First-principles data

| crystal | space group | case | functional | remark | PL FWHM (0 K, hole capture, initial charge -3) [eV] |
|---|---|---|---|---|---|
| beta-Si3N4 | P63/m | S on N's site, on the N site with 3 Si neighbours at a mean 1.74 Å, net spin 1 μB at charge -2 and 0 μB at charge -3, in a metastable form at charge -2 | HSE06 hybrid DFT | it has rearranged away from the named sites; one charge is never the lowest (negative U); such values missed their lab check | 0.46 |